First-principles data

nickel monoaluminide (Pm-3m) (under a constant hydrostatic pressure of 8 GPa, in tension along [100], other stresses relaxed, stress and strain counted from the hydrostatic state) was studied in PBEsol (remark: past the first instability in r2SCAN), where its tensile stress (true) at 40% extension equals 37.1 GPa, its tensile stress (true) at 42.5% extension equals 40.2 GPa, its tensile stress (true) at 45% extension equals 42.9 GPa, its tensile stress (true) at 47.5% extension equals 45.3 GPa, its tensile stress (true) at 50% extension equals 47.3 GPa and its tensile stress (true) at 52.5% extension equals 48.9 GPa.
the reaction TiHCpCl2* → TiCpCl2* + H* on Al-terminated γ-TiAl(110) was studied in RPBE//rev-vdW-DF2 (remark: this method puts whole depositions too far uphill; may include the slab's own magnetism), where its reaction energy with each species adsorbed separately equals -0.26 eV.
Within r²SCAN, a defect pair of O-site C and F in an interstitial position in alpha-quartz silica (P3_221) (charge +1) is found to have a Si Bader charge (mean of 2 atoms, 2.2 Å from defect centre) of 3.16 e, an O Bader charge (mean of 2 atoms, 2.7 Å from defect centre) of -1.60 e, a QTAIM charge of a single O atom 2.8 Å away from the defect centre of -1.59 e, a QTAIM charge of a single O atom 3.0 Å away from the defect centre of -1.61 e, an O Bader charge (mean of 4 atoms, 3.1 Å from defect centre) of -1.60 e and a QTAIM charge of a single O atom 3.2 Å away from the defect centre of -1.59 e.
Ge:Te (Fd-3m, 3.12 at.% substitutional, N_Te = 1.4×10²¹ cm⁻³) (periodic array of neutral dopants, at the undoped r2SCAN lattice, no spin-orbit coupling, conduction band edge taken at L) was studied in HSE06 on r2SCAN geometries (remark: not checked against measurements), where its doping-induced energy shift of the bottom level of the split CB edge manifold equals -0.539 eV, its spectral weight of the lowest level of the split conduction band edge equals 23 %, its dopant-induced shift of the second-lowest CBM sublevel equals -0.085 eV and its spectral weight of the second-lowest level of the split conduction band edge equals 74 %.
Within rev-vdW-DF2, cyclo[C(CH2)CHCHCHCH] adsorbed on Al/Sc-terminated Al3Sc(111) precovered with 12.1 N per nm² (1.16 nm² cell) (remark: the surface itself rearranges; the layer rearranges into a lower form than its reference; the layer has a lower arrangement that the search missed; may include a further rebuilding of the surface) is found to have a minimum adsorbate–surface C–Al distance of 2.10 Å, a minimum adsorbate–surface C–Sc distance of 2.50 Å and a max. C-C bond length (adsorbate) of 1.49 Å.
Within PBEsol, CuLaSb2 (P4/nmm) (r2SCAN structure) (remark: without dispersion, so weakly bound layers or chains may lie too far apart) is found to have a Sharvin conductance per unit area through the (001) plane of 0.117 ×10¹⁵ S/m², a Sharvin conductance per unit area through the (100) plane of 0.460 ×10¹⁵ S/m², a Sharvin conductance per unit area through the (110) plane of 0.402 ×10¹⁵ S/m², a Sharvin conductance per unit area through the (101) plane of 0.429 ×10¹⁵ S/m² and a Sharvin conductance per unit area through the (111) plane of 0.388 ×10¹⁵ S/m².
Within r²SCAN, Al on Ir's site at the coherent twin boundary on (111) in Ir (Fm-3m) (remark: this method missed its lab check; the reference site may not be converged) is found to have a Δγ per 1% of sites (dilute random solution estimate) of -8.3 mJ/m².
W-site Sc at the energy barrier top for 1/2[11-1] shear on (112) in tungsten (Im-3m) was studied in r²SCAN, where its Bader charge of Sc at the site nearest the fault plane equals 1.40 e, its nearest-neighbor distance of Sc on the site nearest the fault plane equals 2.766 Å, its Bader charge of Sc far from the fault equals 1.40 e, its shortest bond length of Sc in the bulk-like region away from the fault equals 2.787 Å and its relaxation volume far from the fault equals 2.4 Å^3.
EtCOOH adsorbed on Si(100)-(2×1), with one OH and one H on each dimer, and every OH on the same side of the row (coverage 0.85 per nm², intact) was studied in r2SCAN+rVV10 (remark: at best metastable, as a reacted form is lower in r2SCAN+rVV10), where its surface deformation energy equals 0.17 eV, its adsorbate contribution to the deformation energy equals 0.10 eV, its ΔE_int of the deformed adsorbate and slab equals -1.06 eV and its non-local dispersion part of the adsorption energy equals -0.25 eV.
Within LC-ωPBE-D3(BJ)/SMD//B3LYP-D4, the aqueous reaction H2O + Si(OH)3(OSiF(OSi(OH)3)2) → Si(OH)4 + Si(OH)3(OSiF(OH)(OSi(OH)3)) (undissociated molecules at 1 mol/L in pure water, no explicit solvent) (remark: checked against only a few measurements) is found to have a Gibbs free energy change for the reaction at 25 °C of 10.5 kJ/mol.
Within RPBE on r2SCAN+rVV10 geometries, one antimony atom on an unsupported 1T-phase SnS2 monolayer with one sulfur vacancy on the upper side (remark: not checked against measurements) is found to have a crossing barrier from the upper face to the lower face, with the landed adatom as initial state of 2.05 eV and a penetration barrier from below, relative to the landing site of 1.77 eV.
perovskite BaTiO3 with 1 Ga for Ti and 1 Nb for Ti in 8 formula units (lowest arrangement found, stress-free, space group Cm) was studied in PBEsol (remark: not checked against measurements), where its frequency of the lowest optical mode at Γ in the 40-atom cell without LO-TO splitting equals 97 cm-1 and its highest zone-centre optical phonon frequency in the 40-atom cell without LO-TO splitting equals 787 cm-1.
F in place of one Si atom 0.6 Å below the Co/Si-terminated CoSi(100) surface (F relaxes off the site) was studied in rev-vdW-DF2 (remark: this method missed its lab check on pure metals; metastable, as the impurity lies lower away from the site), where its ΔE_seg (this site minus the equivalent site at 4.4 Å depth) equals -2.45 eV.
a pair of neutral Te and Lu atoms in vacuum (lowest electronic state found, head-on collision, by centre-of-mass energy) was studied in scalar-relativistic LDA (remark: not checked against measurements), where its classical turning point at 1 eV equals 1.968 Å, its classical turning point at 3 eV equals 1.905 Å, its classical turning point at 10 eV equals 1.754 Å, its classical turning point at 30 eV equals 1.533 Å, its classical turning point at 100 eV equals 1.243 Å and its classical turning point at 300 eV equals 0.983 Å.
Within PW6B95-D3(BJ)//ωB97X-D3(BJ), a reaction intermediate of Rh(CH2CHCH2)3 + AlH(CH3)2 → RhH(CH2CHCH2)2 + Al(CH2CHCH2)(CH3)2 (ligand exchange, gas phase) (singlet, with both the old and the new bonds) (remark: not checked against measurements) is found to have a H(298 K) − ΣH(free reactants, 298 K) of -95.5 kJ/mol.
Within r2SCAN on r2SCAN+rVV10 geometries, a C atom (bonded to 3 H and Al; one of 3 alike) of intact adsorbed AlMe3 on amorphous Si3N4 bearing 4.3 NH2 groups and 4.3 NH groups per square nanometer (coverage 0.86 per nm²) (remark: one small patch, and a learned potential made the glass; the surface is metastable, as it has a lower form) is found to have an initial-state Bader charge of C (no core hole) of -0.66 e, a Bader charge of C with the core hole (hole charge included) of -1.35 e, a number of electrons gained by the adsorbate on core-hole formation from Bader analysis, which overestimates the charge transfer of 0.10 and an initial-state C 1s CLS range over like atoms (max − min) of 0.25 eV.